Computed values

compound; symmetry; functional; result
Rb2NaAsF6; Fm-3m; DFT-r2SCAN; "closest As–F contact distance 2.06 angstrom; closest Na–F contact distance 2.26 angstrom; closest Rb–F contact distance 3.05 angstrom"
C11H12ClO4P; P-1; r2SCAN + SOC; "spin-orbit-induced spin splitting in the valence band 0.00 meV; spin-splitting coefficient α_VB 0.00 eV Å; conduction band spin-splitting energy 0.00 meV; conduction band spin splitting parameter α_c 0.00 eV Å"
MnRu5; P-62m; DFT-r2SCAN; K_0 273 GPa
WBe22; Fd-3m; DFT-r2SCAN; W 5d partial density of states at the Fermi level per eV per W atom 0.54